DFT results

BiGdTe3 (space group #160) by r2SCAN+rVV10, with PBEsol's ε∞ => highest Γ-point phonon frequency including LO–TO splitting 159 cm^-1
gadolinium orthovanadate (space group #88) by r2SCAN, with HSE06's ε∞ => highest Γ-point phonon frequency including LO–TO splitting 930 cm^-1
perovskite MoCaO3 by r2SCAN+U, with HSE06's ε∞ => highest Γ-point phonon frequency including LO–TO splitting 744 cm^-1
Ni4MgO8 (space group #166) by r2SCAN+U, with HSE06's ε∞ => highest Γ-point phonon frequency including LO–TO splitting 683 cm^-1
pyrochlore Mn2Y2O7 by r2SCAN, with HSE06's ε∞ => highest Γ-point phonon frequency including LO–TO splitting 713 cm^-1
Nd3FeO6 (space group Cmc21) by r2SCAN, with HSE06's ε∞ => highest Γ-point phonon frequency including LO–TO splitting 656 cm^-1
Cu3BaO4 (space group #65) by r2SCAN+U, with HSE06's ε∞ => highest Γ-point phonon frequency including LO–TO splitting 662 cm^-1
Cu3VO6 (space group Cmc21) by r2SCAN, with HSE06's ε∞ => highest Γ-point phonon frequency including LO–TO splitting 985 cm^-1
RhMnNd2O6 (space group #14) by r2SCAN, with HSE06's ε∞ => highest Γ-point phonon frequency including LO–TO splitting 706 cm^-1
VRu5Ca24O36 (space group #147) by r2SCAN, with HSE06's ε∞ => highest Γ-point phonon frequency including LO–TO splitting 668 cm^-1
Fe7Ca2O11 (space group #12) by r2SCAN, with HSE06's ε∞ => highest Γ-point phonon frequency including LO–TO splitting 734 cm^-1
OsNd6O12 (space group #148) by r2SCAN, with HSE06's ε∞ => highest Γ-point phonon frequency including LO–TO splitting 710 cm^-1